DFT results

Task: estimate the AM05 result for the (11-20) surface plane of Ag2 Ga2 Mg1 Sr1 [P-3m1, no. 164] (9.0 Å thick film) (remark: doubtful: it includes the strain energy of another functional's geometry).
Answer: surface energy 0.95 J/m²

Task: estimate the r²SCAN result for the (100) surface plane of Ba4 Bi1 O1 Sb1 [I4mm, no. 107] (10.4 Å thick film).
Answer: surface energy 0.56 J/m²